First-principles data

We ran rev-vdW-DF2 on Rh(acac)(ads) → Rh(ads) + acac(ads) on Rh(100) (acac: acetylacetonate) (remark: the barrier may be too low, as DFT didn't follow the whole path) and found that its Rh-O bond length in the transition state (breaking bond) is 2.83 Å, its ν‡ (magnitude of the imaginary frequency, fixed slab) is 125 cm^-1, its q_ads(TS), net Bader charge is -0.73 e and its ΔZPE‡ (forward) is -0.03 eV.